DFT results

| crystal | symmetry | case | method | result |
|---|---|---|---|---|
| GaP | - | Cr_i | r2SCAN meta-GGA | nearest-neighbor Cr-P distance (charge state +2) 2.37 angstrom; nearest-neighbor Cr-P distance (charge state 0) 2.33 angstrom; nearest-neighbor Cr-P distance (charge state -1) 2.33 angstrom |
| ordered InAs0.25P0.75 | P-43m | Cr_i, ordered alloy | r²SCAN+rVV10 | nearest-neighbor Cr-P distance (charge state +2) 2.47 angstrom; nearest-neighbor Cr-P distance (charge state +1) 2.53 angstrom |